When amorphous ZnO–In2O3–Ga2O3–SnO2 (74.3 mol% ZnO, 12 mol% In2O3, 7.8 mol% Ga2O3, 6 mol% SnO2) is calculated with r2SCAN+rVV10 (remark: a learned potential made the glass), the harmonic heat capacity (500 K) is 0.514 J/(g K) and the harmonic heat capacity (600 K) is 0.528 J/(g K).